Calculated properties

spinel MnFe2O4 (Fd-3m), start: r²SCAN by spin-polarised G₀W₀@r²SCAN (with PBEsol+U's spin-orbit coupling added) -> fundamental gap from one-shot GW on top of r2SCAN with SOC included 1.29 eV, splitting between majority- and minority-spin CBMs in r²SCAN-based G0W0 with spin-orbit interaction 2.10 eV, spin-orbit-corrected offset of the lowest empty d level above EC in single-shot GW starting from r2SCAN 0.00 eV
MnGeO4 (Pmma), start: r²SCAN by spin-polarised G₀W₀@r²SCAN (with r²SCAN+U's spin-orbit coupling added) -> fundamental gap from one-shot GW on top of r2SCAN with SOC included 1.68 eV, splitting between majority- and minority-spin CBMs in r²SCAN-based G0W0 with spin-orbit interaction 0.40 eV, spin-orbit-corrected offset of the lowest empty d level above EC in single-shot GW starting from r2SCAN 0.00 eV